DFT results

ThSb (Pm-3m) / DFT-PBE / net moment 0.00 μB/atom
LiCoPdF6 (P42nm) / DFT (r2SCAN) / volume 11.6 Å³/atom
Mn4AsCl5 (Cmmm) / r²SCAN+U fit to orders / Curie-Weiss temperature by the fit to orders -175 K
orthorhombic Cl3OP (No. 36) / rev-vdW-DF2 / volume 26.6 Å³/atom
cubic Mn2ZrN4 (manganese zirconium nitride) (No. 227) / DFT (r2SCAN) / energy of formation -0.80 eV/atom
TlHgF3 (Pm-3m) / r²SCAN+rVV10 / volume 18.2 Å³/atom
Li4ZnF6 (P-31m) / DFT (r2SCAN) / net moment 0.00 μB/atom
cubic MgRh3B (magnesium rhodium boride) (No. 221) / DFT (r2SCAN) / density 8.46 g/cm³ / cohesive energy 5.26 eV/atom / states at Fermi level 0.64 per eV per atom
orthorhombic BaO2 (barium oxide) (No. 63) / r²SCAN+rVV10 / density 5.68 g/cm³ / energy above competing phases 70 meV/atom / cohesive energy 4.74 eV/atom; vs experiment: BaO2 (tetragonal, I4/mmm): density 5.43 g/cm³
trigonal CsKRuO4 (cesium potassium ruthenium oxide) (No. 164) / DFT (r2SCAN) / volume 20.2 Å³/atom
Na3Fe2PdO6 (C2/m) / r²SCAN+U / theoretical least direct gap 1.07 eV
hexagonal Cl3HSi (No. 173) / r²SCAN+rVV10 / density 1.81 g/cm³ / energy above competing phases 8 meV/atom / cohesive energy 3.35 eV/atom